DFT results

1. amorphous SiOCN with 11% H (modelled as Si40O40N18C10H14), reaction Si-O + H2O → Si-OH + H-O of one molecule with one Si-O bond, at one 1.66 Å bond picked as typical, with the attacked Si bonded to 2 O, 1 N and 1 C, and the leaving O to 2 Si at an angle of 120° to the bond: PBE0-D3(BJ) on r2SCAN+rVV10 geometries (remark: the glass is a bond-switching model) computed gap of the cell at Γ (before the molecule comes) 6.04 eV, computed gap of the cell at Γ (with the molecule beside it, before it reacts) 6.08 eV
2. Si substituting for Ni at the coincidence interface of NiAl(110) with two sheets of graphene, most stable site, one solute atom per 1.04 nm², matched at 9:20 surface cells, rotated by 30°, graphene strained by 0.8% and -1.2%: r2SCAN+rVV10 (remark: an idealized interface, with no sites tried inside the graphene; a lower, rearranged form isn't counted) shortest Si-Al distance from the solute 2.59 Å, shortest Si-Ni distance from the solute 2.65 Å, shortest Si-C distance from the solute 3.52 Å, Bader charge of the Si solute -1.43 e, Voronoi volume of the Si solute 17.2 Å³
3. reaction O2* → 2 O* on Ru(0001) precovered with 2.0 tmm per nm², 1.02 nm² cell, tmm: trimethylenemethane: harmonic transition-state theory on r2SCAN+rVV10//rev-vdW-DF2 (remark: the same calculation in rev-vdW-DF2 missed its lab check on clean surfaces' barriers; any barrier to entering the layer is left out; no saddle, as the path falls straight to the products) log10 of the reaction probability per collision from the gas (300 °C, if the layer doesn't block it) 0.0
4. beta-ZrF₄ (1̄11), reaction Zr* + 4 F* + 2 Si(CH3)3(OCH3)(g) → Zr vacancy + ZrF2(OCH3)2(g) + 2 SiF(CH3)3(g) at a top Zr atom (originally bonded to 6 F), 1.80 nm² slab cell: ωB97M-V//r2SCAN+rVV10 (remark: r2SCAN+rVV10 missed its lab check on which materials etch) overall reaction energy per atom removed 2.50 eV
5. unsupported (110) nanosheet comprising 8 cationic layers of m-HfO₂ (P21/c), without adsorbed species: HSE06 on r2SCAN+rVV10 geometries (remark: not checked against measurements; the k-mesh can miss a band edge) ionisation energy (mean of both faces) 6.76 eV, electron affinity (mean of both faces) 1.57 eV, computed band gap (counting any surface states) 5.19 eV
6. Ge-Si bond breaking by OH⁻(aq) in SiGe modeled as a GeH₂(OH)-SiH₃ cluster, with 3 extra explicit water molecules and 1 M etchant, via an associative route: ωB97M-V/SMD//B3LYP-D4 (remark: this method missed its lab check; ωB97M-V's barriers for Ge and SiGe are far above those from measured etch rates) Gibbs energy barrier at 25 °C (largest rise from the reactants or any minimum reached first) 87.6 kJ/mol, log10 of the Eyring rate per bond in s⁻¹ (25 °C, 1 mol/L of etchant) -2.6, log10 of the second-order Eyring rate constant per bond in L mol⁻¹ s⁻¹ (25 °C, dilute limit) -2.6
7. a-In–Ga–Zn–O with cation ratio In:Ga:Zn = 1:3:6, O atom (bonded to 1 In and 3 Zn; 3.85 Å from the defect) at an O vacancy (charge +2; the missing O was bonded to 1 In and 3 Zn; nearest metals Zn at 2.2 Å, In at 2.4 Å, Zn at 2.8 Å, Ga at 3.0 Å and Zn at 3.0 Å): HSE06 on r2SCAN geometries (remark: such values missed their lab check; a learned potential made the glass) quadrupole coupling C_Q of ¹⁷O -1.85 MHz
8. amorphous In-Ga-Zn oxide (In:Ga:Zn = 4:2:3), Ga atom (bonded to 5 O; 3.33 Å from the defect) at an O vacancy holding two H (charge +2; as one H on metal and a hydroxyl; the missing O was bonded to 3 In and 1 Zn; nearest metals In at 2.0 Å, Zn at 2.1 Å, In at 2.3 Å, In at 2.7 Å and Ga at 3.1 Å): LAK on r2SCAN geometries (remark: such values missed their lab check; a learned potential made the glass) quadrupole coupling C_Q of ⁷¹Ga 11.2 MHz